DFT results

| crystal | theory | remark | adsorption energy E_ads (negative = bound) [eV] | ΔE_form (ref. CH4(g) and H2(g)) [eV] |
|---|---|---|---|---|
| cyclo[CH2CH2CH2CH2CH2CH2CH2CH2]* on Ir(100) | rev-vdW-DF2 | this method missed its lab check | -0.86 | 4.61 |